Si-Si bond oxidation of SiH3-SiH3 (silicon cluster model) by HO2⁻ in aqueous solution, 4 extra explicit H2O, [etchant] = 1 M, multistep oxidation pathway by PBE0-D3(BJ)/SMD//B3LYP-D4 (remark: this method missed its lab check) -> Gibbs energy of the reactant complex relative to the separated reactants (25 °C) 23.2 kJ/mol, Gibbs energy of the first transition state relative to the separated reactants (Si-O forms, 25 °C) 34.3 kJ/mol, Gibbs energy of the intermediate relative to the separated reactants (adduct, 25 °C) 26.2 kJ/mol, Gibbs energy of the second transition state relative to the separated reactants (Si-O forms, Si-Si breaks, O-O breaks and H transfer, 25 °C) 51.1 kJ/mol, Gibbs energy of the product complex relative to the separated reactants (25 °C) -482.4 kJ/mol
rupture of the Si-B bond between SiF3 and BH3 in the monoanionic boron-doped silicon cluster by the OH⁻ anion in water, 3 extra explicit H2O, [etchant] = 1 M, associative pathway by LC-ωPBE-D3(BJ)/SMD//B3LYP-D4 (remark: this method missed its lab check; continuum solvation is poor at so high a charge) -> Gibbs energy of the reactant complex relative to the separated reactants (25 °C) 44.4 kJ/mol, Gibbs energy of the first transition state relative to the separated reactants (Si-O forms, 25 °C) 72.8 kJ/mol, Gibbs energy of the first intermediate relative to the separated reactants (adduct, 25 °C) 29.9 kJ/mol, Gibbs energy of the second transition state relative to the separated reactants (H transfer, 25 °C) 113.4 kJ/mol, Gibbs energy of the second intermediate relative to the separated reactants (adduct, 25 °C) 18.7 kJ/mol, Gibbs energy of the third transition state relative to the separated reactants (H transfer, 25 °C) 19.9 kJ/mol
aqueous cleavage of the Ge-N bond of Ge(OH)3-NHGeH3 (a cluster model of germanium oxynitride) by H2O2 (keeping its O-O bond), 3 extra explicit H2O, [etchant] = 1 M, associative pathway by LC-ωPBE-D3(BJ)/SMD//B3LYP-D4 (remark: this method missed its lab check) -> Gibbs energy of the reactant complex relative to the separated reactants (25 °C) 20.9 kJ/mol, Gibbs energy of the first transition state relative to the separated reactants (Ge-O forms and 2 H transfers, 25 °C) 51.9 kJ/mol, Gibbs energy of the first intermediate relative to the separated reactants (adduct, 25 °C) 0.5 kJ/mol, Gibbs energy of the second transition state relative to the separated reactants (Ge-O forms and 3 H transfers, 25 °C) 52.6 kJ/mol, Gibbs energy of the second intermediate relative to the separated reactants (adduct, 25 °C) 27.4 kJ/mol, Gibbs energy of the third transition state relative to the separated reactants (Ge-O breaks, 25 °C) 34.5 kJ/mol
reaction Si(OH)3-OH + H2O (Si–O cleavage, aq), with 1 more explicit water, in pure H2O, adduct-forming associative path by ωB97M-V/C-PCM//B3LYP-D4 (remark: this method missed its lab check) -> Gibbs energy of the reactant complex relative to the separated reactants (25 °C) 11.5 kJ/mol, Gibbs energy of the first transition state relative to the separated reactants (Si-O forms, 25 °C) 62.7 kJ/mol, Gibbs energy of the intermediate relative to the separated reactants (adduct, 25 °C) 62.8 kJ/mol, Gibbs energy of the second transition state relative to the separated reactants (Si-O breaks and 2 H transfers, 25 °C) 108.1 kJ/mol, Gibbs energy of the product complex relative to the separated reactants (25 °C) 11.7 kJ/mol
HF2⁻-mediated Si–N bond breaking in the SiF3-N(SiH3)2 cluster model of silicon nitride in water, etchant 1 mol dm⁻³, 1 additional explicit solvent water, associative mechanism by LC-ωPBE-D3(BJ)/SMD//B3LYP-D4 (remark: this method missed its lab check; with so few waters the separated reactants lie too high, so the etchant seems too reactive) -> Gibbs energy of the reactant complex relative to the separated reactants (25 °C) 41.3 kJ/mol, Gibbs energy of the first intermediate relative to the separated reactants (adduct, 25 °C) -18.0 kJ/mol, Gibbs energy of the second transition state relative to the separated reactants (Si-O forms and 2 H transfers, 25 °C) 31.5 kJ/mol, Gibbs energy of the second intermediate relative to the separated reactants (adduct, 25 °C) -27.3 kJ/mol, Gibbs energy of the third transition state relative to the separated reactants (Si-N breaks, 25 °C) -20.9 kJ/mol, Gibbs energy of the product complex relative to the separated reactants (25 °C) -59.4 kJ/mol
wet-etch step in which aqueous HF2⁻ and NH4⁺ together break the Si-N bond of the SiCN model Si(CH3)(OH)2-NHSiH3, 3 more waters included explicitly, 1 mol dm⁻³ etchant with its components already associated, proceeds associatively by LC-ωPBE-D3(BJ)/SMD//B3LYP-D4 (remark: this method missed its lab check) -> Gibbs energy of the reactant complex relative to the separated reactants (25 °C) 27.1 kJ/mol, Gibbs energy of the first transition state relative to the separated reactants (Si-F forms, 25 °C) 60.8 kJ/mol, Gibbs energy of the first intermediate relative to the separated reactants (adduct, 25 °C) 54.5 kJ/mol, Gibbs energy of the second transition state relative to the separated reactants (H transfer, 25 °C) 57.8 kJ/mol, Gibbs energy of the second intermediate relative to the separated reactants (adduct, 25 °C) 17.8 kJ/mol, Gibbs energy of the product complex relative to the separated reactants (25 °C) -21.6 kJ/mol
the aqueous cleavage of the Ge-H bond of Ge(GeH3)(SiH3)2-H (a cluster model of SiGe) by HF, 3 further explicit waters, etchant at 1 mol/L, direct path with no adduct by PBE0-D3(BJ)/SMD//B3LYP-D4 (remark: this method missed its lab check) -> Gibbs energy of the reactant complex relative to the separated reactants (25 °C) 29.3 kJ/mol, Gibbs energy of the transition state relative to the separated reactants (Ge-F forms, Ge-H breaks and H transfer, 25 °C) 146.2 kJ/mol, Gibbs energy of the product complex relative to the separated reactants (25 °C) 39.0 kJ/mol
cleavage of the Si–Si bond in the Si cluster model SiH2(SiH3)-SiH3 by aqueous OH⁻, 6 extra explicit H2O, [etchant] = 1 M, associative pathway by PBE0-D3(BJ)/SMD//B3LYP-D4 (remark: this method missed its lab check) -> Gibbs energy of the reactant complex relative to the separated reactants (25 °C) 29.7 kJ/mol, Gibbs energy of the first transition state relative to the separated reactants (Si-O forms, 25 °C) 51.2 kJ/mol, Gibbs energy of the first intermediate relative to the separated reactants (adduct, 25 °C) 35.9 kJ/mol, Gibbs energy of the second transition state relative to the separated reactants (Si-Si breaks, 25 °C) 59.4 kJ/mol, Gibbs energy of the second intermediate relative to the separated reactants (with the bond broken and a new group on the center, 25 °C) 43.1 kJ/mol, Gibbs energy of the third transition state relative to the separated reactants (H transfer, 25 °C) 40.0 kJ/mol
solution-phase Si-Si bond oxidation of SiH2(SiH3)-SiH3 (Si cluster model, oxidizer: H2O2, solvent: water), 6 extra explicit H2O, [etchant] = 1 M, multistep oxidation pathway by ωB97M-V/SMD//B3LYP-D4 (remark: this method missed its lab check) -> Gibbs energy of the reactant complex relative to the separated reactants (25 °C) 29.2 kJ/mol, Gibbs energy of the first transition state relative to the separated reactants (Si-O forms, 25 °C) 94.1 kJ/mol, Gibbs energy of the intermediate relative to the separated reactants (with the bond whole, 25 °C) 92.1 kJ/mol, Gibbs energy of the second transition state relative to the separated reactants (Si-O forms, Si-Si breaks, O-O breaks and H transfer, 25 °C) 123.3 kJ/mol, Gibbs energy of the product complex relative to the separated reactants (25 °C) -463.5 kJ/mol
HfF3–OHf(OH)3 + H2O (aqueous Hf–O cleavage, HfO2 cluster model), hydrolyzed in pure water, 3 more waters included explicitly by r2SCAN-D4/SMD//B3LYP-D4 (remark: this method missed its lab check; includes the metal's uptake of water; the metal may hold too few waters; forms with a further bridge, which can be much lower, were left out) -> Gibbs energy of the reactant complex relative to the separated reactants (25 °C) -133.0 kJ/mol, Gibbs energy of the transition state relative to the separated reactants (Hf-O breaks, 25 °C) -74.0 kJ/mol, Gibbs energy of the product complex relative to the separated reactants (25 °C) -93.4 kJ/mol
the aqueous cleavage of the Ge-O bond of Ge(GeH3)3-OGeH3 (a cluster model of germanium's native oxide) by HF2⁻, 3 further explicit waters, etchant at 1 mol/L, associative path by PBE0-D3(BJ)/SMD//B3LYP-D4 (remark: this method missed its lab check) -> Gibbs energy of the reactant complex relative to the separated reactants (25 °C) 24.0 kJ/mol, Gibbs energy of the intermediate relative to the separated reactants (adduct, 25 °C) 46.9 kJ/mol, Gibbs energy of the second transition state relative to the separated reactants (Ge-F forms, Ge-O breaks and H transfer, 25 °C) 72.3 kJ/mol, Gibbs energy of the product complex relative to the separated reactants (25 °C) 26.9 kJ/mol
aqueous oxidation of the Si-Ge bond of Si(OH)-Ge at a corner of a ten-atom cage cut from silicon and capped with H, as on a (111) face, with Si elsewhere (a cluster model of SiGe) by peracetic acid, 3 extra explicit H2O, [etchant] = 1 M, multistep oxidation pathway by ωB97M-V/SMD//B3LYP-D4 (remark: this method missed its lab check) -> Gibbs energy of the reactant complex relative to the separated reactants (25 °C) 16.5 kJ/mol, Gibbs energy of the first transition state relative to the separated reactants (Si-O forms and H transfer, 25 °C) 70.8 kJ/mol, Gibbs energy of the intermediate relative to the separated reactants (adduct, 25 °C) 66.0 kJ/mol, Gibbs energy of the second transition state relative to the separated reactants (Ge-O forms, Si-Ge breaks and O-O breaks, 25 °C) 88.0 kJ/mol, Gibbs energy of the product complex relative to the separated reactants (25 °C) -420.5 kJ/mol